single Cu adatom at a type-A step edge (square microfacet) of Ti(0001); r²SCAN+rVV10 (remark: this method missed its lab check on barriers); diffusion barrier for hopping along the lower step edge 0.323 eV; step-descent barrier by hopping, from the upper step edge 0.745 eV; push-out barrier for step descent, from the upper edge 0.232 eV